Calculated properties

Crystal	Space group	System	Theory	Result
cubic ruthenium monoaluminide	No. 221	Mn_Al–Mn_Al defect pair, CsCl type, 108-site supercell, r = 5.18 Å (lattice-site distance 5.17 Å), 1 common host neighbour, ferromagnetic configuration	DFT-r2SCAN	Mn site moment, m(Mn) 3.14 Bohr magnetons
cubic hafnium monocarbide	No. 225	diffusion of interstitial Mn	optB86b-vdW on r²SCAN geometries	m_Mn at the TS 0 Bohr magnetons
Mo3Si	Pm-3n	Mn migration by the vacancy mechanism, on Mo's site, paired with a vacancy of Mo	optB86b-vdW on r²SCAN geometries	m_Mn at the TS 0 Bohr magnetons